Computed values

formula & case & theory & remark & result \\
\hline
Ga-Zn-O in the amorphous phase (Ga:Zn at. ratio 2:1) & O atom (bonded to 3 Zn; 3.16 Å from the defect) at interstitial H (charge -1; as H on metal; nearest metals Zn at 1.6 Å, Zn at 1.7 Å, Zn at 2.4 Å, Zn at 2.8 Å and Ga at 3.5 Å) & HSE06 on r2SCAN geometries & such values missed their lab check; a learned potential made the glass; usually not the lowest form at this charge; includes a lasting rearrangement of the glass & quadrupole coupling C_Q of ¹⁷O 4.77 MHz \\
amorphous mixed oxide of indium, gallium and zinc in the atomic proportions 3:1:2 & O atom (bonded to 2 In and 2 Ga at 1.87 to 2.42 Å), undefected host, quenched structure no. 7 & r2SCAN with semicore states & such values missed their lab check; a learned potential made the glass; the sign means little, as η is near 1 & quadrupole coupling C_Q of ¹⁷O 2.30 MHz \\
amorphous In-Ga oxide (In:Ga = 3:1) & O atom (bonded to 2 In and 1 Ga; 3.64 Å from the defect) at interstitial H (charge +1; as a hydroxyl; nearest metals Ga at 2.4 Å, In at 2.5 Å, Ga at 2.5 Å, In at 2.6 Å and In at 3.3 Å) & r2SCAN & such values missed their lab check; a learned potential made the glass & quadrupole coupling C_Q of ¹⁷O 6.25 MHz; field-gradient asymmetry η 0.16 \\
amorphous mixed oxide of indium, gallium and zinc in the atomic proportions 4:1:1 & O atom (bonded to 3 In; 2.80 Å from the defect) at an O vacancy holding two H (charge +2; as one H on metal and a hydroxyl; the missing O was bonded to 4 In; nearest metals In at 2.1 Å, In at 2.2 Å, In at 2.3 Å, In at 2.7 Å and In at 3.6 Å) & r2SCAN & such values missed their lab check; a learned potential made the glass; includes a lasting rearrangement of the glass & quadrupole coupling C_Q of ¹⁷O 5.46 MHz; field-gradient asymmetry η 0.45 \\
amorphous mixed oxide of indium, gallium and zinc in the atomic proportions 5:1:3 & O atom (bonded to 3 In and 1 Zn at 1.93 to 2.22 Å), undefected host, quenched structure no. 2 & r2SCAN & such values missed their lab check; a learned potential made the glass & quadrupole coupling C_Q of ¹⁷O 1.19 MHz; field-gradient asymmetry η 0.81 \\
amorphous In-Ga-Zn oxide (In:Ga:Zn = 1:1:2) & O atom (bonded to 1 In, 1 Ga and 2 Zn; 3.75 Å from the defect) at an O vacancy (charge +2; the missing O was bonded to 2 In and 1 Ga; nearest metals In at 2.2 Å, Ga at 2.5 Å, In at 2.5 Å, Zn at 3.4 Å and In at 3.9 Å) & LAK on r2SCAN geometries & such values missed their lab check; a learned potential made the glass; includes a lasting rearrangement of the glass & quadrupole coupling C_Q of ¹⁷O -1.93 MHz \\
amorphous-phase In2O3 & O atom (bonded to 3 In at 2.06 to 2.16 Å), undefected host, quenched structure no. 4 & r2SCAN & such values missed their lab check; a learned potential made the glass & quadrupole coupling C_Q of ¹⁷O 4.37 MHz; field-gradient asymmetry η 0.60 \\
underdense amorphous InGaZnO4 of density 5.24 g/cm³ & O atom (bonded to 2 Ga and 1 Zn; 3.06 Å from the defect) at an O vacancy (charge +2; the missing O was bonded to 2 Ga and 1 Zn; nearest metals Zn at 2.8 Å, Ga at 3.0 Å, Ga at 3.1 Å, Ga at 3.1 Å and Zn at 3.1 Å) & HSE06 on r2SCAN geometries & such values missed their lab check; a learned potential made the glass; includes a lasting rearrangement of the glass & quadrupole coupling C_Q of ¹⁷O 5.91 MHz \\
amorphous In-Ga-Zn oxide (In:Ga:Zn = 2:1:1) & O atom (neighbours In at 2.05 Å (which has 5 O), In at 2.15 Å (5 O), Zn at 2.20 Å (4 O), In at 2.23 Å (6 O); 2.61 Å from the defect) at interstitial H (charge -1; as H on metal; nearest metals Zn at 1.7 Å, In at 1.9 Å, In at 2.6 Å, Zn at 2.7 Å and In at 3.0 Å) & r2SCAN & such values missed their lab check; a learned potential made the glass; usually not the lowest form at this charge & quadrupole coupling C_Q of ¹⁷O 3.34 MHz; field-gradient asymmetry η 0.71 \\
amorphous mixed oxide of indium, gallium and zinc in the atomic proportions 2:1:2 & O atom (bonded to 1 Ga and 3 Zn at 1.84 to 2.12 Å), undefected host, quenched structure no. 3 & LAK on r2SCAN geometries & such values missed their lab check; a learned potential made the glass & quadrupole coupling C_Q of ¹⁷O -2.63 MHz \\
amorphous mixed oxide of indium, gallium and zinc in the atomic proportions 2:3:1 & O atom (bonded to 4 In; 3.71 Å from the defect) at interstitial H (charge +1; as a hydroxyl; nearest metals In at 2.7 Å, In at 2.8 Å, In at 2.9 Å, In at 2.9 Å and In at 3.0 Å) & r2SCAN & such values missed their lab check; a learned potential made the glass; the sign means little, as η is near 1 & quadrupole coupling C_Q of ¹⁷O -2.37 MHz; field-gradient asymmetry η 0.97 \\
amorphous Ga2O3 & O atom (bonded to 3 Ga; 3.32 Å from the defect) at an O vacancy (charge +2; the missing O was bonded to 3 Ga; nearest metals Ga at 2.2 Å, Ga at 2.4 Å, Ga at 2.7 Å, Ga at 3.4 Å and Ga at 3.5 Å) & HSE06 on r2SCAN geometries & such values missed their lab check; a learned potential made the glass & quadrupole coupling C_Q of ¹⁷O 3.36 MHz \\
In-Ga-O in the amorphous phase (In:Ga at. ratio 1:1) & O atom (bonded to 3 In and 1 Ga at 1.93 to 2.25 Å), undefected host, quenched structure no. 3 & LAK on r2SCAN geometries & such values missed their lab check; a learned potential made the glass & quadrupole coupling C_Q of ¹⁷O 2.54 MHz \\
In-Zn-O in the amorphous phase (In:Zn at. ratio 1:1) & O atom (bonded to 3 In and 1 Zn; 3.92 Å from the defect) at an O vacancy holding two H (charge +2; as one H on metal and a hydroxyl; the missing O was bonded to 4 In; nearest metals In at 2.0 Å, In at 2.1 Å, In at 2.4 Å, In at 2.6 Å and In at 3.5 Å) & LAK on r2SCAN geometries & such values missed their lab check; a learned potential made the glass & quadrupole coupling C_Q of ¹⁷O -1.71 MHz \\
amorphous In-Zn oxide (In:Zn = 1:3) & O atom (bonded to 2 In and 2 Zn; 3.10 Å from the defect) at an O vacancy (charge +2; the missing O was bonded to 1 In and 3 Zn; nearest metals Zn at 2.0 Å, Zn at 2.3 Å, In at 2.6 Å, Zn at 2.7 Å and Zn at 3.3 Å) & LAK on r2SCAN geometries & such values missed their lab check; a learned potential made the glass & quadrupole coupling C_Q of ¹⁷O 1.22 MHz \\
amorphous In-Ga-Zn oxide (In:Ga:Zn = 1:3:2) & O atom (bonded to 4 Zn; 2.48 Å from the defect) at an O vacancy holding two H (charge +2; as one H on metal and a hydroxyl; the missing O was bonded to 1 In, 1 Ga and 2 Zn; nearest metals Ga at 1.7 Å, Zn at 2.1 Å, Zn at 2.3 Å, In at 2.8 Å and Ga at 3.5 Å) & r2SCAN & such values missed their lab check; a learned potential made the glass & quadrupole coupling C_Q of ¹⁷O 3.07 MHz; field-gradient asymmetry η 0.32 \\
amorphous mixed oxide of indium, gallium and zinc in the atomic proportions 1:3:6 & O atom (bonded to 3 Zn; 2.84 Å from the defect) at an O vacancy holding two H (charge +2; as one H on metal and a hydroxyl; the missing O was bonded to 1 Ga and 3 Zn; nearest metals Ga at 1.8 Å, Zn at 2.1 Å, Zn at 2.3 Å, Zn at 2.8 Å and Zn at 3.3 Å) & HSE06 on r2SCAN geometries & such values missed their lab check; a learned potential made the glass; the structure isn't a minimum in HSE06 & quadrupole coupling C_Q of ¹⁷O 4.09 MHz \\
amorphous mixed oxide of indium, gallium and zinc in the atomic proportions 10:1:1 & O atom (bonded to 3 In and 1 Zn; 3.95 Å from the defect) at an O vacancy (charge 0; the missing O was bonded to 2 In and 1 Zn; nearest metals In at 1.7 Å, In at 1.9 Å, Zn at 2.1 Å, In at 3.4 Å and In at 3.5 Å) & HSE06 on r2SCAN geometries & such values missed their lab check; a learned potential made the glass; it may ionize in a larger cell & quadrupole coupling C_Q of ¹⁷O -1.61 MHz \\
Ga-Zn-O in the amorphous phase (Ga:Zn at. ratio 1:1) & O atom (bonded to 1 Ga and 2 Zn; 3.59 Å from the defect) at interstitial H (charge +1; as a hydroxyl; nearest metals Ga at 2.3 Å, Zn at 2.3 Å, Ga at 2.4 Å, Ga at 2.6 Å and Zn at 2.8 Å) & HSE06 on r2SCAN geometries & such values missed their lab check; a learned potential made the glass & quadrupole coupling C_Q of ¹⁷O 4.68 MHz \\
Ga-Zn-O in the amorphous phase (Ga:Zn at. ratio 1:2) & O atom (bonded to 1 Ga and 3 Zn at 1.86 to 2.20 Å), undefected host, quenched structure no. 2 & HSE06 on r2SCAN geometries & such values missed their lab check; a learned potential made the glass & quadrupole coupling C_Q of ¹⁷O -2.66 MHz \\
amorphous mixed oxide of indium, gallium and zinc in the atomic proportions 1:2:1 & O atom (bonded to 2 Ga and 1 Zn; 2.77 Å from the defect) (the lower in coupling of 2 such) at an O vacancy holding one H (charge -1; as H on metal; the missing O was bonded to 1 In, 1 Ga and 1 Zn; nearest metals Ga at 1.7 Å, In at 2.1 Å, Zn at 2.5 Å, Ga at 2.9 Å and Ga at 3.1 Å) & LAK on r2SCAN geometries & such values missed their lab check; a learned potential made the glass; it may ionize in a larger cell; metals trap two of the electrons, and in HSE06 such forms are almost never as stable as charge +1 & quadrupole coupling C_Q of ¹⁷O -3.11 MHz \\
amorphous In-Zn oxide (In:Zn = 2:1) & O atom (bonded to 4 In; 3.27 Å from the defect) at interstitial H (charge +1; as a hydroxyl; nearest metals Zn at 2.7 Å, In at 2.7 Å, In at 2.9 Å, Zn at 3.0 Å and In at 3.2 Å) & HSE06 on r2SCAN geometries & such values missed their lab check; a learned potential made the glass & quadrupole coupling C_Q of ¹⁷O 0.95 MHz \\
amorphous mixed oxide of indium, gallium and zinc in the atomic proportions 5:1:6 & O atom (bonded to 2 In and 1 Zn; 2.49 Å from the defect) at an O vacancy (charge +2; the missing O was bonded to 3 In; nearest metals In at 2.3 Å, In at 2.5 Å, In at 3.0 Å, In at 3.2 Å and In at 3.3 Å) & HSE06 on r2SCAN geometries & such values missed their lab check; a learned potential made the glass; includes a lasting rearrangement of the glass & quadrupole coupling C_Q of ¹⁷O 5.60 MHz \\
In-Zn-O in the amorphous phase (In:Zn at. ratio 1:5) & O atom (bonded to 1 In and 3 Zn at 1.96 to 2.24 Å), undefected host, quenched structure no. 1 & LAK on r2SCAN geometries & such values missed their lab check; a learned potential made the glass & quadrupole coupling C_Q of ¹⁷O -1.64 MHz \\
amorphous In-Ga-Zn oxide (In:Ga:Zn = 1:1:4) & O atom (bonded to 2 In and 2 Zn; 2.88 Å from the defect) at an O vacancy (charge 0; the missing O was bonded to 1 In, 1 Ga and 1 Zn; nearest metals In at 1.1 Å, Zn at 1.8 Å, Ga at 2.9 Å, Zn at 3.1 Å and Zn at 3.3 Å) & HSE06 on r2SCAN geometries & such values missed their lab check; a learned potential made the glass & quadrupole coupling C_Q of ¹⁷O 3.68 MHz \\
amorphous Ga-Zn oxide (Ga:Zn = 1:5) & O atom (bonded to 4 Zn; 4.00 Å from the defect) at an O vacancy holding two H (charge +2; as one H on metal and a hydroxyl; the missing O was bonded to 4 Zn; nearest metals Zn at 2.1 Å, Zn at 2.2 Å, Zn at 2.3 Å, Zn at 2.8 Å and Zn at 3.7 Å) & r2SCAN & such values missed their lab check; a learned potential made the glass & quadrupole coupling C_Q of ¹⁷O 1.38 MHz; field-gradient asymmetry η 0.54 \\
amorphous mixed oxide of indium, gallium and zinc in the atomic proportions 4:2:3 & O atom (bonded to 2 In and 1 Zn; 3.45 Å from the defect) at an O vacancy holding two H (charge +2; as one H on metal and a hydroxyl; the missing O was bonded to 1 In, 1 Ga and 2 Zn; nearest metals Ga at 1.8 Å, Zn at 2.1 Å, In at 2.5 Å, Zn at 2.9 Å and Zn at 3.5 Å) & r2SCAN & such values missed their lab check; a learned potential made the glass & quadrupole coupling C_Q of ¹⁷O -4.00 MHz; field-gradient asymmetry η 0.61 \\
amorphous mixed oxide of indium, gallium and zinc in the atomic proportions 2:1:3 & O atom (bonded to 2 In and 2 Zn; 2.96 Å from the defect) at an O vacancy holding two H (charge 0; as two H on metals; the missing O was bonded to 1 In, 1 Ga and 2 Zn; nearest metals Ga at 1.9 Å, Zn at 2.1 Å, Zn at 2.1 Å, In at 2.4 Å and Zn at 3.3 Å) & HSE06 on r2SCAN geometries & such values missed their lab check; a learned potential made the glass & quadrupole coupling C_Q of ¹⁷O 5.83 MHz \\